Computed values

| crystal | symmetry | system | method | remark | result |
|---|---|---|---|---|---|
| Be4HgTe5 | I-4m2 | - | WC | - | harmonic average of the effective mass of holes over crystal directions 0.298 m₀ |
| Pd2CoNiGe2 | P-4m2 | - | WC | - | electronic density of states near the Fermi level (within about 0.2 eV) 0.427 states/eV per atom |
| wurtzite InAs | P63mc | +0.8% biaxial strain in the (10-10) plane | MACE-MPA-0 (machine-learned potential) | - | energy relative to the unstrained structure 1.069 meV per atom; mean in-plane stress (negative in compression) 0.716 GPa |
| alpha-UB2C | - | - | HSE06 | doubtful: it includes the strain energy of another functional's geometry | heat of formation -0.46 eV atom⁻¹ |
| V3Te4Se2 | P3m1 | - | TM | - | net magnetization 0.34 μ_B/atom |
| Ga2Al4N3P3 | Cm | - | r2SCAN | - | heat of formation -0.77 eV atom⁻¹ |
| Hg3S2Se | P63mc | +2% biaxial strain in the (0001) plane | HSE06 | - | cell volume per atom 27.8 A^3/atom |
| CrRh4CuAl2 | P4/mmm | - | SevenNet-l3i5 (machine-learned potential) | without LO-TO splitting | maximum zone-center phonon frequency (no LO-TO splitting) 360 1/cm |
| Co4Pd3Mn2 | C2/m | - | PBEsol+DMFT | - | largest long-lived d-shell local moment in the paramagnetic state 3.640 μB; largest instantaneous d-shell magnetic moment 3.784 μB |
| dinickel germanide | P-62m | -1% biaxial strain in the (0001) plane | PET-OMat-S (machine-learned potential) | - | cell volume per atom 12.0 A^3/atom |
| NbRuIrCu | Pmmm | -1.2% biaxial strain in the (001) plane | revTPSS | - | calculated band gap 0.00 eV |
| BaMg6Ag4 | P-6m2 | - | MACE-MPA-0 (machine-learned potential) | - | elastic stiffness constant C44 23.76 GPa; Poisson's ratio νH in the Hill approximation 0.289; longitudinal sound velocity vl (polycrystalline) 3.752 km/s; shear sound speed (polycrystalline) 2.044 km/s; Debye temperature ΘD from the average sound velocity 237.8 K |
| ScZr2In3 | Cmmm | -3.6% biaxial strain in the (010) plane, other dimensions held | MACE-MPA-0 (machine-learned potential) | - | energy relative to the unstrained structure 40.34 meV per atom; mean in-plane stress (negative in compression) -8.886 GPa |
| CuHg2GaS4 | I-42m | - | PET-MAD-S 1.6 (machine-learned potential) | - | cell volume per atom 22.1 A^3/atom |
| ordered Cd0.875Zn0.125Se0.125Te0.875 | R3m | - | Stillinger-Weber (force field) | - | elastic stiffness constant C44 18.47 GPa; Poisson's ratio νH in the Hill approximation 0.300; longitudinal sound velocity vl (polycrystalline) 3.542 km/s; shear sound speed (polycrystalline) 1.893 km/s; Debye temperature ΘD from the average sound velocity 197.4 K |
| Ge4SF6 | R3 | - | rev-vdW-DF2 | - | cell volume per atom 17.3 A^3/atom |